{"formula": "PtAg", "sg": "R-3m", "case": "+1% biaxial strain in the (0001) plane", "xc": "r²SCAN", "strain perpendicular to the (0001) plane [%]": -0.935}
{"formula": "Nb₂Au", "sg": "C2/m", "xc": "r2SCAN+rVV10", "density of states within about 0.2 eV of the Fermi energy [states/eV per atom]": 0.857}
{"formula": "Ni₇Zn₃", "sg": "C2/m", "xc": "MACE-MPA-0 (machine-learned potential)", "formation energy [eV per atom]": -0.13}
{"formula": "Sr2LuBiO6", "sg": "C2/m", "xc": "PBEsol", "remark": "doubtful", "effective mass of electrons [m_e]": 0.47}
{"formula": "NaLi₃PtO₄", "sg": "P1", "case": "ordered Cm structure with 38% unlike-atom pairs", "xc": "r²SCAN", "volume [A^3/atom]": 11.4}
{"formula": "LaPt₂Zn₂", "sg": "I4/mmm", "xc": "HSE06", "remark": "without LO-TO splitting", "highest Γ-point phonon frequency [1/cm]": 178}
{"formula": "PtF3", "sg": "P321", "xc": "r²SCAN", "volume [A^3/atom]": 16.1}
{"formula": "Li14Mn2O9", "sg": "P-3", "case": "+2% biaxial strain in the (0001) plane", "xc": "rigid-ion Morse (force field)", "volume [A^3/atom]": 9.7}